DFT results

CaNH [P21/m] | PBE | E_f: -0.77 eV atom⁻¹
CsAgC2 [P42/mmc] | r2SCAN+rVV10 | E_f: 0.35 eV atom⁻¹
Cs2CrS3 [C2/m, no. 12] | r2SCAN | E_f: -1.22 eV atom⁻¹
KBaLaI6 [Fdd2, no. 43] | r2SCAN | E_f: -1.83 eV atom⁻¹
La2CuNiO5 [C2/m, no. 12] | r2SCAN | E_f: -2.46 eV atom⁻¹
Tl2AgBSe4 [Cm, no. 8] | r2SCAN+rVV10 | E_f: -0.20 eV atom⁻¹
lacunar spinel GaV4S8 [F-43m, no. 216] | PBE | E_f: -0.93 eV atom⁻¹
Y2Pt2In [Cmmm, no. 65], no spin | r2SCAN | E_f: -1.15 eV atom⁻¹
calcite-type AlBO3 [R-3c, no. 167] | r2SCAN | E_f: -2.96 eV atom⁻¹
Mn6CoGe6 [P6/mmm, no. 191] | r2SCAN | E_f: -0.03 eV atom⁻¹
La2Pd7Au3 [R3m], no spin | r2SCAN+rVV10 | E_f: -0.63 eV atom⁻¹
V2TcSi [P4122] | r2SCAN | E_f: -0.65 eV atom⁻¹